Simulation summary

NbTaY6O14 [C2/m]
functional: DFT-PBE
remark: doubtful: the cell and its end members may not have kept one structure
energy of mixing from Y3TaO7 and Y3NbO7 in the Cmcm structure: 0.024 meV/atom